Calculated properties

Sc2Hf2O7 [C2/m]; r2SCAN with spin–orbit coupling; spin-splitting energy ΔE (VB): 0.00 meV; coefficient α of the SOC-induced valence-band spin splitting: 0.00 eV Å; spin splitting of the conduction band: 0.00 meV; linear spin-splitting coefficient of the conduction band: 0.00 eV Å
TaIr [P2_1/m]; r2SCAN; d_NN(Ta–Ir): 2.61 Å